Computed values

According to the study of a defect (r2SCAN+rVV10, against HSE06's band edges), phosphorus at the sulfur position in orthorhombic Ba₃SiS₅ [Pnma, no. 62] has a defect's formation energy in mid-gap, under the growth that favours it of 0.69 eV.

At the the study of a defect (r2SCAN, against HSE06's band edges) level, Pb on Ti's site in Zr3TiO8 [I-42m] shows a defect's formation energy in mid-gap, under the growth that favours it of 1.52 eV.

According to the study of a defect (r2SCAN, against HSE06's band edges, with one trapped carrier's self-interaction removed), sodium at the calcium position in trigonal calcium magnesium oxide Ca₂MgO₃ [P3̄m1, no. 164] has a defect's formation energy in mid-gap, under the growth that favours it of -1.39 eV and a defect's formation energy in mid-gap on its cheapest site, under the growth that favours it of -1.39 eV.

At the the study of a defect (r2SCAN, against HSE06's band edges) level, cadmium at an interstitial site in delafossite AlCuO₂ [R3̄m, no. 166] shows a defect's formation energy in mid-gap, under the growth that favours it of 5.65 eV and an interstitial's formation energy in mid-gap, from its element of 4.89 eV.

According to the study of a defect (r2SCAN+rVV10, against HSE06's band edges), Co on Ga's site in InGa7Sb8 [F-43m] has a defect's formation energy in mid-gap, under the growth that favours it of 1.17 eV and a defect's formation energy in mid-gap on its cheapest site, under the growth that favours it of 1.17 eV.

According to the study of a defect (r2SCAN+rVV10, against HSE06's band edges), the copper self-interstitial in cubic La₃Cu₃Bi₄ intermetallic [I4̄3d, no. 220] has a defect's formation energy in mid-gap, under the growth that favours it of 1.40 eV and an interstitial's formation energy in mid-gap, from its element of 1.40 eV.

At the the study of a defect (r2SCAN, against HSE06's band edges, with one trapped carrier's self-interaction removed) level, strontium at the yttrium position in beta-YF₃ shows a defect's formation energy in mid-gap, under the growth that favours it of -1.57 eV.

At the the study of a defect (r2SCAN, against HSE06's band edges) level, cobalt at the silicon position in tetragonal SiS₂ shows a defect's formation energy in mid-gap, under the growth that favours it of 1.20 eV.

According to the study of a defect (r2SCAN, against HSE06's band edges), scandium at the calcium position in orthorhombic antiperovskite Ca₃GeO [Pnma, no. 62] has a defect's formation energy in mid-gap, under the growth that favours it of 0.55 eV and a defect's formation energy in mid-gap on its cheapest site, under the growth that favours it of 0.51 eV.

At the the study of a defect (r2SCAN, against HSE06's band edges) level, interstitial F in PdSi64 [P-43m] shows a defect's formation energy in mid-gap, under the growth that favours it of 2.03 eV and an interstitial's formation energy in mid-gap, from its element of -2.20 eV.

According to the study of a defect (r2SCAN+rVV10, against HSE06's band edges), Zn on Hg's site in Ag2HgGeTe2Se2 [C2] has a defect's formation energy in mid-gap, under the growth that favours it of 0.36 eV.

At the the study of a defect (r2SCAN, against HSE06's band edges) level, calcium at the scandium position in orthorhombic scandium selenide Sc₂Se₃ [Fddd, no. 70] shows a defect's formation energy in mid-gap, under the growth that favours it of 0.39 eV and a defect's formation energy in mid-gap on its cheapest site, under the growth that favours it of 0.39 eV.

According to the study of a defect (r2SCAN, against HSE06's band edges), sulfur at the phosphorus position in monoclinic gallium aluminum phosphide GaAl₂P₃ [Cc, no. 9] has a defect's formation energy in mid-gap, under the growth that favours it of 0.14 eV.

At the the study of a defect (r2SCAN+rVV10, against HSE06's band edges) level, phosphorus at an interstitial site in orthorhombic strontium palladium arsenide Sr₃PdAs₂ [Pnma, no. 62] shows a defect's formation energy in mid-gap, under the growth that favours it of 2.03 eV and an interstitial's formation energy in mid-gap, from its element of 0.16 eV.

According to the study of a defect (r2SCAN, against HSE06's band edges), sodium at an interstitial site in monoclinic In₂Cu₂SeS₃ [C2, no. 5] has a defect's formation energy in mid-gap, under the growth that favours it of 1.65 eV and an interstitial's formation energy in mid-gap, from its element of -0.21 eV.

According to the study of a defect (r2SCAN, against HSE06's band edges), Na on In's site in In4Sn3O12 [P-1] has a defect's formation energy in mid-gap, under the growth that favours it of 3.21 eV.

According to the study of a defect (r2SCAN, against HSE06's band edges), magnesium at an interstitial site in rhombohedral platinum silicide PtSi₆₄ [R3̄m, no. 166] has a defect's formation energy in mid-gap, under the growth that favours it of 2.67 eV and an interstitial's formation energy in mid-gap, from its element of 1.56 eV.

According to the study of a defect (r2SCAN, against HSE06's band edges), chlorine at an interstitial site in monoclinic Cd₂Ge₂AsP₃ [C2, no. 5] has a defect's formation energy in mid-gap, under the growth that favours it of 2.98 eV and an interstitial's formation energy in mid-gap, from its element of 1.12 eV.

According to the study of a defect (r2SCAN+rVV10, against HSE06's band edges), antimony at the selenium position in rhombohedral scandium indium selenide ScInSe₂ [R3̄m, no. 166] has a defect's formation energy in mid-gap, under the growth that favours it of 0.59 eV.

At the the study of a defect (r2SCAN, against HSE06's band edges) level, arsenic at the silicon position in tetragonal GeSiS₄ [I4̄, no. 82] shows a defect's formation energy in mid-gap, under the growth that favours it of 0.98 eV.

At the the study of a defect (r2SCAN, against HSE06's band edges) level, palladium at an interstitial site in kesterite-type ZnCu₂GeTe₄ shows a defect's formation energy in mid-gap, under the growth that favours it of 1.54 eV and an interstitial's formation energy in mid-gap, from its element of 0.67 eV.

At the the study of a defect (r2SCAN+rVV10, against HSE06's band edges) level, interstitial Mg in Bi4SiSe7 [P-3m1] shows a defect's formation energy in mid-gap, under the growth that favours it of -0.19 eV and an interstitial's formation energy in mid-gap, from its element of -2.43 eV.

According to the study of a defect (r2SCAN, against HSE06's band edges), Fe on Bi's site in LaBiO3 [R3c] has a defect's formation energy in mid-gap, under the growth that favours it of 1.77 eV.

According to the study of a defect (r2SCAN, against HSE06's band edges, with one trapped carrier's self-interaction removed), lanthanum at the zirconium position in K2NiF4-type ZrBa₂O₄ has a defect's formation energy in mid-gap, under the growth that favours it of 0.86 eV.